Simulation summary

PBE run on W3HfO8 (space group C2/m) (remark: doubtful: it includes the strain energy of another functional's geometry) finished: energy of formation = -2.1 eV per atom
rev-vdW-DF2 run on Ge2Sc2Se5 (space group P-3m1), sheet, 1 layer finished: energy of formation = -1.0 eV per atom
r2SCAN run on TiCs2BrICl4 (space group I4mm) (remark: doubtful: it includes the strain energy of another functional's geometry) finished: energy of formation = -2.0 eV per atom
r2SCAN run on chalcopyrite silver aluminum diselenide (remark: doubtful: it includes the strain energy of another functional's geometry) finished: energy of formation = -0.7 eV per atom
PW91 run on CuScSi (space group P-62m) (remark: doubtful: it includes the strain energy of another functional's geometry) finished: energy of formation = -0.7 eV per atom
PBE run on AlYLiSi2 (space group Imm2) finished: energy of formation = -0.4 eV per atom
PBE run on Ru3CoSi8 (space group Pm-3m) (remark: doubtful: it includes the strain energy of another functional's geometry) finished: energy of formation = -0.3 eV per atom
PET-OMAD-S (machine-learned potential) run on As2Se3 (arsenic(III) selenide) (space group C2/m) (remark: doubtful: it includes the strain energy of another functional's geometry) finished: energy of formation = -0.1 eV per atom [experimental value: As2Se3 (monoclinic, P21/c): formation enthalpy = -102.5 kJ/mol (298.15 K)]
PBEsol run on BaSrHfTiO6 (space group P4/nmm) finished: energy of formation = -3.3 eV per atom
SevenNet-l3i5+D3(BJ) (machine-learned potential) run on KRb2AsCl3F3 (space group Fmm2) finished: energy of formation = -2.1 eV per atom
PET-OMat-S (machine-learned potential) run on ordered Ga0.6Al0.2In0.2As0.2Sb0.8 (space group Cm) finished: energy of formation = -0.2 eV per atom
MACE-MPA-0 (machine-learned potential) run on SnTiSrBaO6 (space group F-43m) finished: energy of formation = -2.8 eV per atom
PBEsol run on ordered In0.4Ga0.4Al0.2As (space group R3m) finished: energy of formation = -0.3 eV per atom
MACE-MPA-0+D3(BJ) (machine-learned potential) run on BiSbI6 (space group P312) finished: energy of formation = -0.8 eV per atom
LDA run on ordered Ga1.5Al0.5BP3 (space group Cm) (remark: doubtful: it includes the strain energy of another functional's geometry) finished: energy of formation = -0.3 eV per atom
r2SCAN run on Ca2GeO4 (dicalcium germanate) (space group P2_1/c) (remark: doubtful: it includes the strain energy of another functional's geometry) finished: energy of formation = -2.8 eV per atom
PBE run on NiLiSSe (space group P3m1) (remark: doubtful: it includes the strain energy of another functional's geometry) finished: energy of formation = -0.6 eV per atom
PBE run on Nb3AsP2 (space group C2) finished: energy of formation = -0.9 eV per atom
PBEsol run on ordered CdS0.5Se0.375Te0.125 (space group Pm) (remark: doubtful: it includes the strain energy of another functional's geometry) finished: energy of formation = -0.5 eV per atom
r2SCAN run on AgBa2Sb (space group Fm-3m) (remark: doubtful: it includes the strain energy of another functional's geometry) finished: energy of formation = -0.9 eV per atom
LDA run on scandium orthoaluminate perovskite (space group Pnma) (remark: doubtful: it includes the strain energy of another functional's geometry) finished: energy of formation = -3.8 eV per atom
PBEsol run on YSc6N7 (space group C2/m) finished: energy of formation = -2.0 eV per atom
PBE run on Pb2CGe (space group P6_3mc) finished: energy of formation = 1.0 eV per atom
r2SCAN run on CsKAgSbCl6 (space group F-43m) (remark: doubtful: it includes the strain energy of another functional's geometry) finished: energy of formation = -1.5 eV per atom
PBEsol run on ordered Sr1.5Ca1.5Hg2 (space group Amm2) finished: energy of formation = -0.5 eV per atom
PBEsol run on CoFeP (space group P-62m) finished: energy of formation = -0.6 eV per atom
PBE run on Si3AsP2, freestanding sheet finished: energy of formation = -0.1 eV per atom
r2SCAN run on ordered GeSb2Se0.5Te3.5 (space group Cm), freestanding sheet, 1 monolayer (remark: doubtful: it includes the strain energy of another functional's geometry) finished: energy of formation = -0.1 eV per atom
PBE run on RhRu (space group R-3m) finished: energy of formation = 0.1 eV per atom
PET-OMat-S+D3(BJ) (machine-learned potential) run on SnPtS2Se2 (space group C2/m) finished: energy of formation = -0.4 eV per atom
PBE run on ordered AlAs0.5Sb0.5 (space group Pmm2) finished: energy of formation = -0.3 eV per atom
LDA run on Al2CrMnO4Cl4 (space group Fmm2) (remark: doubtful: it includes the strain energy of another functional's geometry) finished: energy of formation = -2.2 eV per atom